decomposition of surface-bound Al(CH3)F to surface-bound AlF and CH3 on aluminum-terminated NiAl(100) by rev-vdW-DF2 -> TS Al···C distance (bond cleavage) 2.87 Å, magnitude of the imaginary frequency at the transition state in the rigid-slab approximation 42 1/cm, net QTAIM charge on the adsorbate in the transition state -1.06 e, ZPVE correction to the forward barrier height -0.01 eV
the reaction Al(CH3)3F* + RuF4* → Al(CH3)2F* + Ru(CH3)F4* on Al/Ru-terminated RuAl(110) by rev-vdW-DF2 (remark: the path may not begin at the reactant's pose; further bonds break past the saddle) -> TS Al···C distance (bond cleavage) 2.22 Å, d(C–Ru) at the transition state for the incipient bond 2.41 Å, magnitude of the imaginary frequency at the transition state in the rigid-slab approximation 362 1/cm, net QTAIM charge on the adsorbate in the transition state -2.56 e, ZPVE correction to the forward barrier height 0.02 eV